Simulation summary

Ga$_2$Se$_5$ (C2/m), isolated sheet, 1-layer slab by r2SCAN+D4 (remark: doubtful: it includes the strain energy of another functional's geometry) -> formation enthalpy -0.4 eV per atom
Ti$_3$SnC (P4/mbm) by hybrid DFT (HSE06) (remark: doubtful: it includes the strain energy of another functional's geometry) -> formation enthalpy -0.7 eV per atom
orthorhombic perovskite MgTiO$_3$ (Pnma) by rSCAN (remark: doubtful: it includes the strain energy of another functional's geometry) -> formation enthalpy -3.2 eV per atom; vs observed: MgTiO3 (R-3): formation enthalpy = -1571.8 kJ/mol (298 K)
BiIn$_2$Sb$_3$Te$_9$ (Cm) by vdW-DF-C09 (remark: doubtful: it includes the strain energy of another functional's geometry) -> formation enthalpy -0.2 eV per atom
YSc$_5$Rh$_3$Pd$_3$ (Imm2) by DFT (PBEsol) -> formation enthalpy -0.9 eV per atom
Mg$_4$Ag$_3$Sn (R$\bar{3}$m) by r2SCAN+D3(BJ)-ATM+SOC (remark: doubtful: it includes the strain energy of another functional's geometry) -> formation enthalpy -0.2 eV per atom
ScCu$_2$Al$_3$ (P6/mmm) by PET-OMat-S (machine-learned potential) -> formation enthalpy -0.3 eV per atom
MgIn2Po4 (I-42m) by r2SCAN+D3(BJ)-ATM (remark: doubtful: it includes the strain energy of another functional's geometry) -> formation enthalpy -0.4 eV per atom
Mg$_3$YLu$_3$Co$_2$ (Pm) by optB88-vdW (remark: doubtful: it includes the strain energy of another functional's geometry) -> formation enthalpy -0.2 eV per atom
Hf$_2$Ti$_3$MoSi$_4$ (Pm) by SCAN (remark: doubtful: it includes the strain energy of another functional's geometry) -> formation enthalpy -0.7 eV per atom
BaTiF6 (R-3m) by PET-MAD-S 1.6 (machine-learned potential) -> formation enthalpy -4.0 eV per atom
Y5ScAsS5 (P1) by DFT (PBEsol) -> formation enthalpy -2.0 eV per atom
Ca$_3$Sn$_5$GeP$_6$ (Cm) by hybrid DFT (HSE06) (remark: doubtful: it includes the strain energy of another functional's geometry) -> formation enthalpy -0.5 eV per atom
HfZrCS (R3m) by hybrid DFT (HSE06) (remark: doubtful: it includes the strain energy of another functional's geometry) -> formation enthalpy -1.5 eV per atom
YRu$_2$Zn$_2$C (P4/mmm) by DFT (PBEsol) -> formation enthalpy -0.3 eV per atom
In$_3$Ga$_3$PAs$_5$ (P1) by PBEsol+D3(BJ) (remark: doubtful: it includes the strain energy of another functional's geometry) -> formation enthalpy -0.2 eV per atom